| crystal | system | method | remark | result |
|---|---|---|---|---|
| CH3CH(CH3)OH(ad) on a Mo(110) slab preloaded with 2.3 acac ligands per nm² | 1.75 nm² cell, acac: acetylacetonate | r2SCAN+rVV10//rev-vdW-DF2 | the same calculation in rev-vdW-DF2 missed its lab check on clean surfaces; the layer has a lower arrangement that the search missed | E_ad (negative = bound) -0.84 eV |
| MoI4* on Si-terminated tetragonal MoSi2(112) with Cl* preadsorbed at 8.1 nm⁻² | supercell area of 1.24 nm² | r2SCAN+rVV10//rev-vdW-DF2 | the same calculation in rev-vdW-DF2 missed its lab check on clean surfaces; the surface itself rearranges; it may split as it lands; the layer has a lower arrangement that the search missed; may include a further rebuilding of the surface | E_ad (negative = bound) -0.58 eV |
| CH3CH(CH3)OH adsorbed on CH3-precovered Ru(0001) with 5.9 CH3 per nm² | supercell area of 1.02 nm² | RPBE//rev-vdW-DF2 | the same calculation in rev-vdW-DF2 missed its lab check on clean surfaces | E_ad (negative = bound) 0.37 eV; change in adsorbate binding energy from the clean surface (positive = weakened, negative = strengthened) 0.39 eV |
| CH3 adsorbed on Rh(111) precovered with 11.9 O per nm² | 1.01 nm² cell | optB88-vdW//rev-vdW-DF2 | the same calculation in rev-vdW-DF2 missed its lab check on clean surfaces | E_ad (negative = bound) -1.88 eV; change in adsorbate binding energy from the clean surface (positive = weakened, negative = strengthened) 0.11 eV |
| CH3CH2I adsorbate on Ir(111) with an existing adlayer of 1.9 C5H4Me per nm² | supercell area of 1.61 nm² | RPBE//rev-vdW-DF2 | the same calculation in rev-vdW-DF2 missed its lab check on clean surfaces | E_ad (negative = bound) 0.23 eV |
| NiCp(NO) adsorbed on Al/Ni-terminated NiAl(110) precovered with 3.0 (Cp) per nm² | 1.64 nm² cell | optB88-vdW//rev-vdW-DF2 | the same calculation in rev-vdW-DF2 missed its lab check on clean surfaces | E_ad (negative = bound) -1.93 eV |
| cyclo[CH2CH2CH2CH2CH2] adsorbed on Al/Cu-terminated θ-CuAl2(101) | - | r2SCAN+rVV10//rev-vdW-DF2 | the same calculation in rev-vdW-DF2 missed its lab check | E_ad (negative = bound) -0.38 eV; E_form using CH4 gas and H2 gas as references 3.54 eV |
| MoO2Cl2 on AlN(0001) with 0.75 F per top Al atom | intact molecule, surface coverage 1.00 nm^-2 | rev-vdW-DF2//r2SCAN+rVV10 | not checked against measurements; the slab has an unscreened polarization field; a bond of the surface opens | energy of adsorption, negative when adsorption is favorable -2.59 eV |